Computed values

At the HSE06 + SOC level, the interface of SiGe (78.125% Ge) with Ge grown on Ge(001) shows a ΔEc (Ge relative to Si₀.₂₁₈₇₅Ge₀.₇₈₁₂₅) of 0.039 eV, a ΔEv (Si₀.₂₁₈₇₅Ge₀.₇₈₁₂₅ relative to Ge) of -0.136 eV, a calculated band gap of Si₀.₂₁₈₇₅Ge₀.₇₈₁₂₅ of 0.813 eV and a calculated band gap of Ge of 0.716 eV. At the HSE06 + SOC level, the interface of InAlAs (75% In) with InAs grown on GaAs₀.₃₇₅Sb₀.₆₂₅(110) shows a ΔEc (InAs relative to In₀.₇₅Al₀.₂₅As) of -0.292 eV, a ΔEv (In₀.₇₅Al₀.₂₅As relative to InAs) of -0.212 eV, a calculated band gap of In₀.₇₅Al₀.₂₅As of 0.877 eV and a calculated band gap of InAs of 0.373 eV. According to HSE06 + SOC, the interface of InAs with AlPSb (87.5% Sb) grown on Al₀.₈₁₂₅Ga₀.₁₈₇₅Sb(001) has a ΔEc (AlP₀.₁₂₅Sb₀.₈₇₅ relative to InAs) of 1.254 eV, a ΔEv (InAs relative to AlP₀.₁₂₅Sb₀.₈₇₅) of -0.118 eV, a calculated band gap of InAs of 0.193 eV and a calculated band gap of AlP₀.₁₂₅Sb₀.₈₇₅ of 1.329 eV. At the HSE06 + SOC level, the interface of GaAs with In₀.₆₂₅Ga₀.₃₇₅As₀.₁₂₅P₀.₈₇₅ grown on GaAs(001) shows a ΔEc (In₀.₆₂₅Ga₀.₃₇₅As₀.₁₂₅P₀.₈₇₅ relative to GaAs) of -0.031 eV, a ΔEv (GaAs relative to In₀.₆₂₅Ga₀.₃₇₅As₀.₁₂₅P₀.₈₇₅) of 0.305 eV, a calculated band gap of GaAs of 1.304 eV and a calculated band gap of In₀.₆₂₅Ga₀.₃₇₅As₀.₁₂₅P₀.₈₇₅ of 1.579 eV. According to HSE06 + SOC, the interface of InGaSb (31.25% In) with InPSb (56.25% Sb) grown on In₀.₃₁₂₅Ga₀.₆₈₇₅Sb(001) has a ΔEc (InP₀.₄₃₇₅Sb₀.₅₆₂₅ relative to In₀.₃₁₂₅Ga₀.₆₈₇₅Sb) of -0.209 eV, a ΔEv (In₀.₃₁₂₅Ga₀.₆₈₇₅Sb relative to InP₀.₄₃₇₅Sb₀.₅₆₂₅) of 0.297 eV, a calculated band gap of In₀.₃₁₂₅Ga₀.₆₈₇₅Sb of 0.282 eV and a calculated band gap of InP₀.₄₃₇₅Sb₀.₅₆₂₅ of 0.370 eV. According to a dielectric-dependent hybrid + SOC, the interface of β-(Al₀.₇₅Ga₀.₂₅)₂O₃ with β-AlIn₀.₂₅Ga₀.₇₅O₃ grown on β-Al₀.₇₅Ga₁.₂₅O₃(001) has a ΔEc (β-AlIn0.25Ga0.75O3 relative to β-(Al0.75Ga0.25)2O3) of -0.819 eV, a calculated band gap of β-(Al0.75Ga0.25)2O3 of 6.831 eV and a calculated band gap of β-AlIn₀.₂₅Ga₀.₇₅O₃ of 5.818 eV. According to a dielectric-dependent hybrid + SOC, the interface of BiScO₃ with PbTiO₃ grown on PbTiO₃(001) (remark: this method failed a lab check: barrier for electrons) has a ΔEc (PbTiO₃ relative to BiScO₃) of -1.138 eV. At the a dielectric-dependent hybrid + SOC level, the interface of CaZrO₃ with SrTiO₃ grown on CaZrO₃(001) (remark: this method failed a lab check: barrier for electrons) shows a ΔEc (SrTiO₃ relative to CaZrO₃) of -2.022 eV. At the a dielectric-dependent hybrid + SOC level, the interface of Ba₀.₅Sr₀.₅TiO₃ with Ba₀.₅Ca₀.₅HfO₃ grown on K₀.₅Ag₀.₅NbO₃(001) (remark: this method failed a lab check: barrier for electrons) shows a ΔEc (Ba₀.₅Ca₀.₅HfO₃ relative to Ba₀.₅Sr₀.₅TiO₃) of 1.997 eV. At the HSE06 + SOC level, the interface of In₀.₀₆₂₅Al₀.₀₆₂₅Ga₀.₈₇₅As₀.₉₃₇₅Sb₀.₀₆₂₅ with AlGaAs (68.75% Al) grown on GaAs(001) shows a ΔEc (Al₀.₆₈₇₅Ga₀.₃₁₂₅As relative to In₀.₀₆₂₅Al₀.₀₆₂₅Ga₀.₈₇₅As₀.₉₃₇₅Sb₀.₀₆₂₅) of 0.315 eV, a ΔEv (In₀.₀₆₂₅Al₀.₀₆₂₅Ga₀.₈₇₅As₀.₉₃₇₅Sb₀.₀₆₂₅ relative to Al₀.₆₈₇₅Ga₀.₃₁₂₅As) of 0.515 eV, a calculated band gap of In₀.₀₆₂₅Al₀.₀₆₂₅Ga₀.₈₇₅As₀.₉₃₇₅Sb₀.₀₆₂₅ of 1.124 eV and a calculated band gap of Al₀.₆₈₇₅Ga₀.₃₁₂₅As of 1.954 eV. At the HSE06 + SOC level, the interface of AlGaN (37.5% Al) with AlN grown on AlN(0001) shows a ΔEc (AlN relative to Al₀.₃₇₅Ga₀.₆₂₅N) of 0.968 eV, a calculated band gap of Al₀.₃₇₅Ga₀.₆₂₅N of 4.133 eV and a calculated band gap of AlN of 5.636 eV. When the interface of GaAs with Al0.5Ga0.5As is measured, the valence band offset is 0.21 eV (in size, optical). According to HSE06 + SOC, the interface of AlGaAs (50% Al) with GaAs grown on GaAs(110) has a ΔEc (GaAs relative to Al₀.₅Ga₀.₅As) of -0.353 eV, a ΔEv (Al₀.₅Ga₀.₅As relative to GaAs) of -0.285 eV, a calculated band gap of Al₀.₅Ga₀.₅As of 1.943 eV and a calculated band gap of GaAs of 1.304 eV. According to HSE06 + SOC, AlP/GaAs0.5P0.5 on Al0.125Ga0.875P(001) has a ΔEc (GaAs₀.₅P₀.₅ relative to AlP) of 0.603 eV, a ΔEv (AlP relative to GaAs₀.₅P₀.₅) of -0.991 eV, a calculated band gap of AlP of 2.211 eV and a calculated band gap of GaAs₀.₅P₀.₅ of 1.824 eV. According to HSE06 + SOC, InAs/Al0.8125Ga0.1875As0.0625Sb0.9375 on GaSb(110) has a ΔEc (Al₀.₈₁₂₅Ga₀.₁₈₇₅As₀.₀₆₂₅Sb₀.₉₃₇₅ relative to InAs) of 1.426 eV, a ΔEv (InAs relative to Al₀.₈₁₂₅Ga₀.₁₈₇₅As₀.₀₆₂₅Sb₀.₉₃₇₅) of -0.255 eV, a calculated band gap of InAs of 0.253 eV and a calculated band gap of Al₀.₈₁₂₅Ga₀.₁₈₇₅As₀.₀₆₂₅Sb₀.₉₃₇₅ of 1.424 eV. At the a dielectric-dependent hybrid + SOC level, KTaO3/KTa0.5Nb0.5O3 on KTa0.5Nb0.5O3(001) (remark: this method failed a lab check: barrier for electrons) shows a ΔEc (KTa₀.₅Nb₀.₅O₃ relative to KTaO₃) of -0.371 eV. According to a dielectric-dependent hybrid + SOC, the interface of PbTiO₃ with Sr₀.₅Pb₀.₅TiO₃ grown on SrTiO₃(001) (remark: this method failed a lab check: barrier for electrons) has a ΔEc (Sr₀.₅Pb₀.₅TiO₃ relative to PbTiO₃) of 0.074 eV. At the HSE06 + SOC level, the interface of GaAs with In₀.₁₂₅Ga₀.₈₇₅As₀.₂₅P₀.₇₅ grown on GaAs(110) shows a ΔEc (In₀.₁₂₅Ga₀.₈₇₅As₀.₂₅P₀.₇₅ relative to GaAs) of 0.150 eV, a ΔEv (GaAs relative to In₀.₁₂₅Ga₀.₈₇₅As₀.₂₅P₀.₇₅) of 0.269 eV, a calculated band gap of GaAs of 1.304 eV and a calculated band gap of In₀.₁₂₅Ga₀.₈₇₅As₀.₂₅P₀.₇₅ of 1.723 eV. At the HSE06 + SOC level, MgS0.1875Te0.8125/Cd0.5625Mg0.4375Te on CdTe(001) shows a ΔEc (Cd₀.₅₆₂₅Mg₀.₄₃₇₅Te relative to MgS₀.₁₈₇₅Te₀.₈₁₂₅) of -0.429 eV, a ΔEv (MgS₀.₁₈₇₅Te₀.₈₁₂₅ relative to Cd₀.₅₆₂₅Mg₀.₄₃₇₅Te) of -0.307 eV, a calculated band gap of MgS₀.₁₈₇₅Te₀.₈₁₂₅ of 2.677 eV and a calculated band gap of Cd₀.₅₆₂₅Mg₀.₄₃₇₅Te of 1.941 eV. At the HSE06 + SOC level, the interface of Hg₀.₅₆₂₅Zn₀.₄₃₇₅S₀.₄₃₇₅Se₀.₅₆₂₅ with CdMgS (93.75% Cd) grown on Cd₀.₉₃₇₅Mg₀.₀₆₂₅S(001) shows a ΔEc (Cd₀.₉₃₇₅Mg₀.₀₆₂₅S relative to Hg₀.₅₆₂₅Zn₀.₄₃₇₅S₀.₄₃₇₅Se₀.₅₆₂₅) of 0.562 eV, a ΔEv (Hg₀.₅₆₂₅Zn₀.₄₃₇₅S₀.₄₃₇₅Se₀.₅₆₂₅ relative to Cd₀.₉₃₇₅Mg₀.₀₆₂₅S) of 0.706 eV, a calculated band gap of Hg₀.₅₆₂₅Zn₀.₄₃₇₅S₀.₄₃₇₅Se₀.₅₆₂₅ of 0.963 eV and a calculated band gap of Cd₀.₉₃₇₅Mg₀.₀₆₂₅S of 2.231 eV. According to HSE06 + SOC, the interface of ZnCdS (18.75% Zn) with ZnSeTe (31.25% Te) grown on Zn₀.₁₈₇₅Cd₀.₈₁₂₅S(001) has a ΔEc (ZnSe₀.₆₈₇₅Te₀.₃₁₂₅ relative to Zn₀.₁₈₇₅Cd₀.₈₁₂₅S) of 0.677 eV, a ΔEv (Zn₀.₁₈₇₅Cd₀.₈₁₂₅S relative to ZnSe₀.₆₈₇₅Te₀.₃₁₂₅) of -1.071 eV, a calculated band gap of Zn₀.₁₈₇₅Cd₀.₈₁₂₅S of 2.260 eV and a calculated band gap of ZnSe₀.₆₈₇₅Te₀.₃₁₂₅ of 1.865 eV. At the a dielectric-dependent hybrid + SOC level, the interface of KTa₀.₇₅Nb₀.₂₅O₃ with K₀.₅Ag₀.₅NbO₃ grown on LaGa₀.₇₅Lu₀.₂₅O₃(001) (remark: this method failed a lab check: barrier for electrons) shows a ΔEc (K₀.₅Ag₀.₅NbO₃ relative to KTa₀.₇₅Nb₀.₂₅O₃) of -0.346 eV. According to HSE06 + SOC, the interface of SiGe (96.875% Ge) with SiGe (71.875% Ge) grown on Ge(110) has a ΔEc (Si₀.₂₈₁₂₅Ge₀.₇₁₈₇₅ relative to Si₀.₀₃₁₂₅Ge₀.₉₆₈₇₅) of -0.012 eV, a ΔEv (Si₀.₀₃₁₂₅Ge₀.₉₆₈₇₅ relative to Si₀.₂₈₁₂₅Ge₀.₇₁₈₇₅) of 0.166 eV, a calculated band gap of Si₀.₀₃₁₂₅Ge₀.₉₆₈₇₅ of 0.724 eV and a calculated band gap of Si₀.₂₈₁₂₅Ge₀.₇₁₈₇₅ of 0.878 eV. According to HSE06 + SOC, the interface of Al₀.₅₆₂₅Ga₀.₄₃₇₅P₀.₆₈₇₅Sb₀.₃₁₂₅ with ZnS₀.₂₅Se₀.₆₂₅Te₀.₁₂₅ grown on Ge(110) (remark: this method failed a lab check: barrier for electrons) has a ΔEc (ZnS₀.₂₅Se₀.₆₂₅Te₀.₁₂₅ relative to Al₀.₅₆₂₅Ga₀.₄₃₇₅P₀.₆₈₇₅Sb₀.₃₁₂₅) of -0.172 eV. According to HSE06 + SOC, the interface of Zn₀.₈₇₅Mg₀.₁₂₅Se₀.₆₂₅Te₀.₃₇₅ with ZnSTe (68.75% Te) grown on InP(001) has a ΔEc (ZnS₀.₃₁₂₅Te₀.₆₈₇₅ relative to Zn₀.₈₇₅Mg₀.₁₂₅Se₀.₆₂₅Te₀.₃₇₅) of 0.093 eV, a ΔEv (Zn₀.₈₇₅Mg₀.₁₂₅Se₀.₆₂₅Te₀.₃₇₅ relative to ZnS₀.₃₁₂₅Te₀.₆₈₇₅) of -0.286 eV, a calculated band gap of Zn₀.₈₇₅Mg₀.₁₂₅Se₀.₆₂₅Te₀.₃₇₅ of 1.945 eV and a calculated band gap of ZnS₀.₃₁₂₅Te₀.₆₈₇₅ of 1.752 eV.